DFT results

tetragonal thallium monosulfide (I4/mcm), pressurized to 2 GPa / r²SCAN / relative volume variation: -5.782 %
Ruddlesden-Popper ZrSr2O4 (I4/mmm), pressurized to 12 GPa / PBEsol / relative volume variation: -7.576 %
rhombohedral MoNb4N5 (R-3m), pressurized to 20 GPa / PBEsol / relative volume variation: -5.149 %
Rb2Sn2H5Br (P4/mmm), at 4 GPa / PBE / relative volume variation: -14.76 %
tetragonal VTiO4 (I-4m2), pressurized to 16 GPa / PBEsol / relative volume variation: -9.480 %
rhombohedral NiLiOS (R3m), pressurized to 8 GPa / PBEsol / relative volume variation: -7.916 %
hexagonal Si3P4 (P6_3/m), pressurized to 1 GPa / PBE / relative volume variation: -1.292 %
Ti3V2CN4 (R3m), at 6 GPa / PBEsol / relative volume variation: -1.842 %
CdPbO2 (P4mm), at 4.5 GPa / rev-vdW-DF2 / relative volume variation: -10.92 %
trigonal Ga2BAs3 (P3m1), pressurized to 0.5 GPa / r²SCAN / relative volume variation: -0.580 %
tetragonal NbHfGe2O8 (P-4m2), pressurized to 3 GPa / PBE / relative volume variation: -2.103 %
ilmenite-type MnSnO3, pressurized to 7.5 GPa / PBEsol / relative volume variation: -4.421 %
anatase titania (I4_1/amd), pressurized to 4 GPa / PBE / relative volume variation: -2.243 %
trigonal ordered Si0.5Ge0.5 (P3m1), pressurized to 3 GPa / PBE / relative volume variation: -3.619 %
rhombohedral GeSc2Se2Te2 (R3m), pressurized to 1 GPa / PBE+D3(BJ) / relative volume variation: -3.452 %
MgIrAs2 (R3m), at 6 GPa / PBE / relative volume variation: -7.053 %
trigonal InSc2N3 (P-3m1), pressurized to 1.5 GPa / PBE / relative volume variation: -0.789 %
hexagonal ordered Sn0.5Ge0.5 (P6_3mc), pressurized to 1.5 GPa / PBEsol / relative volume variation: -2.612 %
K2SrH2Br2 (P4/mmm), at 2 GPa / r2SCAN+D3(BJ) / relative volume variation: -12.25 %
rhombohedral ordered Ge0.5Si0.5C (R3m), pressurized to 1 GPa / PBE+D3(BJ) / relative volume variation: -5.123 %
rhombohedral rhenium hexachloride (R-3), pressurized to 4 GPa / r2SCAN+rVV10 / relative volume variation: -12.04 %
CsRbSr2I6 (P4/mmm), at 4 GPa / PBEsol / relative volume variation: -16.28 %
tetragonal Fe4CrB2Si (I4/mcm), pressurized to 2.5 GPa / PBEsol / relative volume variation: -1.088 %
trigonal Cd2AsCl (P3m1), pressurized to 6 GPa / PBEsol / relative volume variation: -16.89 %